Computed values

| formula | symmetry | system | functional | remark | result |
|---|---|---|---|---|---|
| Cs3Bi3S3Te2Se | Cm | - | HSE06 | doubtful | harmonic average of the effective mass of holes over crystal directions 0.994 mₑ |
| Sn2InSbSe5 | Cmc2_1 | - | LDA | - | electron effective mass m* 0.26 mₑ |
| tin zirconium bromide (SnZrBr6) | R-3 | (11-20) slab, d_slab = 17.1 Å | PBEsol | - | electron affinity 4.8 eV |
| SnGe13C2 | Cm | As on the Ge site (site 1 of 13), 1 out of 39 | LDA | doubtful: it includes the strain energy of another functional's geometry | substitution energy E_sub 0.7 eV |
| VMoF6 | R-3 | neutral V vacancy, 32-atom cell | LDA | - | calculated HOMO-LUMO energy gap ΔE_HL 0.000 eV |
| MnRhAs | P63mc | (11-20) surface, 4.0 Å film | HSE06 | - | mean density of states in a window of roughly ±0.2 eV centred on E_F 0.404 states/eV per atom; spin polarization near E_F -10.08 %; maximum atom-resolved spin moment 4.360 Bohr magnetons |
| CaZn4Si3 | P4/mmm | neutral Si interstitial, 32-atom cell, from the pure elements | LDA | doubtful: it includes the strain energy of another functional's geometry | formation enthalpy 1.6 eV |
| L21 TiCo2Al | - | - | r2SCAN | doubtful: the average over energy may be far from the value at the Fermi level itself, and can even change the other way | spin polarization near E_F 83.89 % |
| gallium aluminum antimonide (GaAlSb2) | C222 | neutral Ga on the Al site (site 2 of 2), vs. pure elements, 24 atoms/cell | r2SCAN | - | formation enthalpy 0.1 eV |
| calcium lanthanum copper oxide (CaLa2Cu2O6) | I4/mmm | - | MACE-MPA-0 (machine-learned potential) | - | mean atomic volume 13 Å3/atom |
| Mg3Y3CuZnAl | P-6 | Lu on the Y site, 1 out of 9 | r2SCAN+SOC | doubtful: it includes the strain energy of another functional's geometry | substitution energy E_sub 0.2 eV |
| Fe-Co compound Fe3Co4 | I4/mmm | - | r2SCAN | - | lattice parameter a 2.831 angstrom; unit-cell parameter c 19.82 angstrom |
| tungsten molybdenum rhenium sulfide (W2MoReS8) | Imm2 | neutral Mo on the W site, vs. pure elements, 24 atoms/cell | r2SCAN+rVV10 | - | formation enthalpy -0.3 eV |
| K3NbSe2Te2 | Fmm2 | (110) surface, 16.2 Å film | HSE06 | - | specific surface energy 0.2 J/m² |
| Rh-Ni compound Rh3Ni | Pm-3m | (1 1 1) slab, d_slab = 4.3 Å | LDA | - | calculated E_g 0.0 eV |
| Hg2SeTe | Pmn21 | (110) surface, 12.0 Å film | r2SCAN | - | electron affinity 4.2 eV |
| Ir-Pt-Pd compound IrPt6Pd | P4/mmm | neutral missing Ir atom, supercell size: 32 atoms | r2SCAN | - | mean density of states in a window of roughly ±0.4 eV centred on E_F 1.380 states/eV per atom |
| titanium molybdenum aluminum nitride (Ti5Mo3Al4N4) | P3m1 | - | PBEsol | - | mean density of states in a window of roughly ±0.4 eV centred on E_F 0.538 states/eV per atom; VRH shear modulus G 119.9 GPa; Young's modulus (Voigt–Reuss–Hill average) 293.9 GPa; elastic constant C11 314.4 GPa; elastic constant C12 75.51 GPa; elastic constant C13 127.5 GPa |
| Cd2SeTe | Pmc2_1 | Sb on the Se site, 1 out of 8 | HISS | - | calculated largest E_g near the Fermi energy 0.730 eV; total magnetic moment per cell 1 Bohr magnetons; maximum atom-resolved spin moment 0.302 Bohr magnetons |
| Ca-La-Pt compound CaLaPt4 | F-43m | neutral missing Pt atom, vs. pure elements, 24 atoms/cell | PBEsol | - | formation enthalpy 2.6 eV |
| Sr-Eu-Mg-Bi compound SrEu3Mg4Bi8 | Amm2 | - | r2SCAN | - | ΔH_f -0.7 eV per atom |
| Ca-Cu-Ga compound Ca2Cu2Ga | C2/c | (0 1 0) slab, d_slab = 5.6 Å | HSE06 | - | mean density of states in a window of roughly ±0.2 eV centred on E_F 0.535 states/eV per atom |
| yttrium nickel arsenide (YNi4As2) | P4_2/mnm | (0 0 1) slab, d_slab = 5.6 Å | LDA | - | vacuum work function 4.4 eV |
| TaMo2CN2 | P-6m2 | neutral missing N atom, supercell size: 24 atoms | r2SCAN+SOC | - | mean density of states in a window of roughly ±0.4 eV centred on E_F 0.343 states/eV per atom |
| iron niobium sulfide (FeNb2S6) | - | atomically thin sheet | r2SCAN+rVV10 | - | mean density of states in a window of roughly ±0.4 eV centred on E_F 0.195 states/eV per atom; spin polarization near E_F -18.44 %; maximum atom-resolved spin moment 2.518 Bohr magnetons |
| Fe-Al compound Fe4Al3 | - | film, in (001) orientation,, ~10 Å thick ({100} of the parent cubic lattice), outermost Al replaced by Si | PBEsol | - | mean density of states in a window of roughly ±0.2 eV centred on E_F 0.580 states/eV per atom; spin polarization near E_F -22.29 %; maximum atom-resolved spin moment 2.079 Bohr magnetons |
| Yb-Cu-Al compound YbCuAl2 | C2/m | neutral Al on the Yb site (20-fold site), vs. pure elements, 36 atoms/cell | SevenNet-l3i5 (machine-learned potential) | - | formation enthalpy 1.9 eV |
| scheelite-type BaMoO4 | - | Cd on the Mo site, 1 out of 4 | MVS | - | total magnetic moment per cell 4 Bohr magnetons; maximum atom-resolved spin moment 0.755 Bohr magnetons |
| HT-TiPtGe | Pnma | (001) surface, 3.7 Å film | PBEsol | - | mean density of states in a window of roughly ±0.2 eV centred on E_F 1.182 states/eV per atom |
| zirconium vanadium selenide (Zr2VSe6) | R-3 | atomically thin sheet, 2 layers thick | r2SCAN+D3(BJ) | doubtful: the run may have ended in a false, metastable or unconverged electronic or spin state | mean density of states in a window of roughly ±0.2 eV centred on E_F 0.295 states/eV per atom; spin polarization near E_F 74.90 %; maximum atom-resolved spin moment 1.332 Bohr magnetons |
| Sr-Ni-Cu compound SrNiCu2 | R-3m | - | r2SCAN+rVV10 | - | mean density of states in a window of roughly ±0.2 eV centred on E_F 0.466 states/eV per atom; mean magnitude of the group velocity on the Fermi surface 5.179 10⁵ m/s |
| La-Sc-Zn compound La3ScZn4 | P4/mmm | Zr on the Sc site, 1 out of 4 | TM | doubtful: it includes the strain energy of another functional's geometry | substitution energy E_sub 0.0 eV |